Simulation summary

Formula	Symmetry	Case	Method	Minimum Zn–Zn nearest-neighbor distance [Å]	Minimum Zn–Sc nearest-neighbor distance [Å]	Minimum Zn–Al nearest-neighbor distance [Å]	Minimum Sc–Sc nearest-neighbor distance [Å]	Minimum Sc–Al nearest-neighbor distance [Å]	Minimum Al–Al nearest-neighbor distance [Å]
cubic scandium trialuminide (Al<sub>3</sub>Sc)	Pm-3m	Zn randomly substituted for Al, 12.0 defects per 100 lattice sites, i.e. 16% of the Al sublattice	DFT (PBEsol)	2.82	2.85	2.79	4.01	2.83	2.82